First-principles data

formula  space group  method  volume [Å³/atom]
HfWO5  P-1  DFT-r2SCAN  12.2
GaSiO2(BO3)  P21, no. 4  DFT-r2SCAN  10.0